DFT results

Formula  Symmetry  Method  Cell volume per atom [Å³/atom]
Sn4PdSc  I4/mcm, tetragonal  r2SCAN meta-GGA  23.3
LiAgRhCl6  P-31c  r2SCAN meta-GGA  21.1